First-principles data

Compound  Space group  System  Method  Remark  Result
Ti$_{2}$N  P4$_{2}$/mnm, no. 136  vacancy-mediated migration of K, on Ti's site, paired with a vacancy of Ti, rich limits set by the pure elements or spontaneous vacancies, ignoring other compounds  RPBE on r2SCAN geometries  the same calculation in r2SCAN missed its lab check; diffusion in real samples may be far faster  activation energy for diffusion including vacancy formation in the titanium-rich limit 5.01 eV; activation energy for diffusion including vacancy formation in the nitrogen-rich limit 3.23 eV
AlNi  Pm-3m, no. 221  vacancy-mediated migration of Ca, on Al's site, paired with a vacancy of Al, rich limits set by the pure elements or spontaneous vacancies, ignoring other compounds  optB86b-vdW on r2SCAN geometries  the same calculation in r2SCAN missed its lab check; diffusion in real samples may be far faster  activation energy for diffusion including vacancy formation in the nickel-rich limit 2.32 eV; activation energy for diffusion including vacancy formation in the aluminum-rich limit 3.38 eV
Ta$_{2}$N  P-31m, no. 162  vacancy-mediated migration of K, on Ta's site, paired with a vacancy of Ta, rich limits set by the pure elements or spontaneous vacancies, ignoring other compounds  RPBE on r2SCAN geometries  the same calculation in r2SCAN missed its lab check; diffusion in real samples may be far faster  activation energy for diffusion including vacancy formation in the tantalum-rich limit 5.60 eV; activation energy for diffusion including vacancy formation in the nitrogen-rich limit 4.42 eV
RhSi  Pnma, no. 62  vacancy-mediated migration of Ga, on Si's site, paired with a vacancy of Si, axes b < a < c, rich limits set by the pure elements or spontaneous vacancies, ignoring other compounds  RPBE on r2SCAN geometries  the same calculation in r2SCAN missed its lab check; diffusion in real samples may be far faster  activation energy for diffusion including vacancy formation in the rhodium-rich limit 1.97 eV; activation energy for diffusion including vacancy formation in the silicon-rich limit 3.55 eV
Pd$_{2}$Si  P-62m, no. 189  vacancy-mediated migration of K, on Pd's site, paired with a vacancy of Pd, rich limits set by the pure elements or spontaneous vacancies, ignoring other compounds  optB86b-vdW on r2SCAN geometries  the same calculation in r2SCAN missed its lab check; diffusion in real samples may be far faster  activation energy for diffusion including vacancy formation in the palladium-rich limit 2.39 eV; activation energy for diffusion including vacancy formation in the silicon-rich limit 1.38 eV
HfN  Fm-3m, no. 225  vacancy-mediated migration of Rh, on N's site, paired with a vacancy of N, rich limits set by the pure elements or spontaneous vacancies, ignoring other compounds  r2SCAN meta-GGA  this method missed its lab check; diffusion in real samples may be far faster  activation energy for diffusion including vacancy formation in the hafnium-rich limit 3.25 eV; activation energy for diffusion including vacancy formation in the nitrogen-rich limit 4.13 eV
WC  P-6m2, no. 187  vacancy-mediated migration of Fe, on W's site, paired with a vacancy of W, rich limits set by the pure elements or spontaneous vacancies, ignoring other compounds  optB86b-vdW on r2SCAN geometries  the same calculation in r2SCAN missed its lab check; diffusion in real samples may be far faster  activation energy for diffusion including vacancy formation in the tungsten-rich limit 10.04 eV; activation energy for diffusion including vacancy formation in the carbon-rich limit 9.55 eV
AlMo$_{3}$  Pm-3n, no. 223  vacancy-mediated migration of Cr, on Mo's site, paired with a vacancy of Mo, rich limits set by the pure elements or spontaneous vacancies, ignoring other compounds  optB86b-vdW on r2SCAN geometries  the same calculation in r2SCAN missed its lab check; an upper bound; diffusion in real samples may be far faster  activation energy for diffusion including vacancy formation in the molybdenum-rich limit 6.17 eV; activation energy for diffusion including vacancy formation in the aluminum-rich limit 5.87 eV
Al$_{3}$Ni$_{2}$  P-3m1, no. 164  vacancy-mediated migration of Cr, on Ni's site, paired with a vacancy of Ni, rich limits set by the pure elements or spontaneous vacancies, ignoring other compounds  r2SCAN meta-GGA  this method missed its lab check; an upper bound; diffusion in real samples may be far faster  activation energy for diffusion including vacancy formation in the nickel-rich limit 4.43 eV; activation energy for diffusion including vacancy formation in the aluminum-rich limit 2.83 eV
ZrSi$_{2}$  Cmcm, no. 63  vacancy-mediated migration of Ge, on Si's site, paired with a vacancy of Si, axes c < a < b, rich limits set by the pure elements or spontaneous vacancies, ignoring other compounds  r2SCAN meta-GGA  this method missed its lab check; diffusion in real samples may be far faster  activation energy for diffusion including vacancy formation in the zirconium-rich limit 1.25 eV; activation energy for diffusion including vacancy formation in the silicon-rich limit 2.04 eV
TiB$_{2}$  P6/mmm, no. 191  vacancy-mediated migration of vanadium, on Ti's site, paired with a vacancy of Ti, rich limits set by the pure elements or spontaneous vacancies, ignoring other compounds  PBEsol on r2SCAN geometries  the same calculation in r2SCAN missed its lab check; may not be converged with the cell's size; diffusion in real samples may be far faster  activation energy for diffusion including vacancy formation in the titanium-rich limit 11.72 eV; activation energy for diffusion including vacancy formation in the boron-rich limit 8.33 eV
AlOs  Pm-3m, no. 221  vacancy-mediated migration of vanadium, starting from V on Os's site and a vacancy of Os, whose lowest pair has V moved to Al's site, rich limits set by the pure elements or spontaneous vacancies, ignoring other compounds  RPBE on r2SCAN geometries  the same calculation in r2SCAN missed its lab check; an upper bound; diffusion in real samples may be far faster  activation energy for diffusion including vacancy formation in the osmium-rich limit 3.46 eV; activation energy for diffusion including vacancy formation in the aluminum-rich limit 2.73 eV
Ag  Fm-3m, no. 225  vacancy-mediated migration of Ca, on Ag's site, paired with a vacancy of Ag  optB86b-vdW on r2SCAN geometries  the same calculation in r2SCAN missed its lab check on differences between solutes  E$_{a}$ for diffusion, equilibrium c$_{v}$ 1.39 eV; E$_{a}$ for diffusion at constant c$_{v}$ 0.44 eV
IrSi  Pnma  Bi migration by the vacancy mechanism, on Si's site, paired with a vacancy of Si, axes b < a < c, rich limits set by the pure elements or spontaneous vacancies, ignoring other compounds  r2SCAN meta-GGA  this method missed its lab check; an upper bound; diffusion in real samples may be far faster  activation energy for diffusion including vacancy formation in the iridium-rich limit 2.92 eV; activation energy for diffusion including vacancy formation in the silicon-rich limit 4.38 eV
NbN  P-6m2, no. 187  vacancy-mediated migration of Mn, on Nb's site, paired with a vacancy of Nb, rich limits set by the pure elements or spontaneous vacancies, ignoring other compounds  optB86b-vdW on r2SCAN geometries  the same calculation in r2SCAN missed its lab check; diffusion in real samples may be far faster  activation energy for diffusion including vacancy formation in the niobium-rich limit 6.23 eV; activation energy for diffusion including vacancy formation in the nitrogen-rich limit 3.56 eV
HfC  Fm-3m, no. 225  vacancy-mediated migration of Al, on Hf's site, paired with a vacancy of Hf, rich limits set by the pure elements or spontaneous vacancies, ignoring other compounds  PBEsol on r2SCAN geometries  the same calculation in r2SCAN missed its lab check; a lower path may be missing; diffusion in real samples may be far faster  activation energy for diffusion including vacancy formation in the hafnium-rich limit 11.97 eV; activation energy for diffusion including vacancy formation in the carbon-rich limit 10.75 eV
W$_{2}$C  P-31m, no. 162  vacancy-mediated migration of Mg, on W's site, paired with a vacancy of W, rich limits set by the pure elements or spontaneous vacancies, ignoring other compounds  PBEsol on r2SCAN geometries  the same calculation in r2SCAN missed its lab check; diffusion in real samples may be far faster  activation energy for diffusion including vacancy formation in the tungsten-rich limit 5.04 eV; activation energy for diffusion including vacancy formation in the carbon-rich limit 4.94 eV
Ti$_{2}$CN  I4$_{1}$/amd, no. 141  vacancy-assisted diffusion of substitutional Sb on Ti sites, an ordered alloy  r2SCAN meta-GGA  this method missed its lab check; diffusion in real samples may be far faster  activation energy of diffusion with equilibrium vacancies, referenced to bulk Ti 9.64 eV
Ti$_{3}$SiC$_{2}$  P6$_{3}$/mmc, no. 194  vacancy-mediated migration of Cd, on Si's site, paired with a vacancy of Si  RPBE on r2SCAN geometries  the same calculation in r2SCAN missed its lab check; diffusion in real samples may be far faster  activation energy of diffusion with equilibrium vacancies, referenced to bulk Si 2.74 eV
TiSi$_{2}$  Cmcm, no. 63  vacancy-mediated migration of In, on Si's site, paired with a vacancy of Si, axes a < c < b, rich limits set by the pure elements or spontaneous vacancies, ignoring other compounds  PBEsol on r2SCAN geometries  the same calculation in r2SCAN missed its lab check; diffusion in real samples may be far faster  activation energy for diffusion including vacancy formation in the titanium-rich limit 0.65 eV; activation energy for diffusion including vacancy formation in the silicon-rich limit 1.66 eV
Re  P6$_{3}$/mmc, no. 194  vacancy-mediated migration of Os, on Re's site, paired with a vacancy of Re  optB86b-vdW on r2SCAN geometries  the same calculation in r2SCAN missed its lab check on differences between solutes  E$_{a}$ for diffusion, equilibrium c$_{v}$ 5.51 eV; E$_{a}$ for diffusion at constant c$_{v}$ 2.17 eV
AlRu  Pm-3m, no. 221  vacancy-mediated migration of Os, on Al's site, paired with a vacancy of Al, rich limits set by the pure elements or spontaneous vacancies, ignoring other compounds  optB86b-vdW on r2SCAN geometries  the same calculation in r2SCAN missed its lab check; an upper bound; a lower path may be missing; the vacancy wasn't relaxed in its final electronic state; diffusion in real samples may be far faster  activation energy for diffusion including vacancy formation in the ruthenium-rich limit 5.97 eV; activation energy for diffusion including vacancy formation in the aluminum-rich limit 7.23 eV